DFT results

According to r2SCAN+rVV10, the reaction O-SiH2(NEt2)* + H2O → O-SiH(NEt2)(OH)* + H2 (co-reactant's ligand exchange; following O-H* + SiH2(NEt2)2 → O-SiH2(NEt2)* + HNEt2; the grafted Si is bonded to one O of the surface) on (101) face of α-cristobalite (SiO2) bearing 4.9 single silanols (≡Si–OH) per square nanometre (computational cell spanning 1.63 nm^2) (remark: this method missed its lab check on barriers; a higher saddle may lie on the way) has a ΔE‡ relative to the adsorbed reactants of 1.45 eV, a ΔE‡ relative to separated reactants of 0.70 eV and a back-reaction barrier from the surface-bound products of 1.43 eV.